First-principles data

monoclinic hafnium dioxide, carbon-on-oxygen substitution complexed with a zirconium-on-hafnium substitution, charge +1, spin 1/2, on the O site with 3 Hf at a mean 2.08 Å, about C1 symmetry, nucleus: Hf with 6 O at 2.07 to 2.25 Å and 1 C at 2.21 Å, 2.21 Å from the atom with the most spin by DFT-HSE06 (remark: the isotropic part lacks core polarization) -> smallest-magnitude principal value of the ¹⁷⁷Hf hyperfine tensor -9.93 MHz, intermediate-magnitude principal value of the ¹⁷⁷Hf hyperfine tensor -14.3 MHz, ¹⁷⁷Hf A-tensor eigenvalue of largest magnitude -15.5 MHz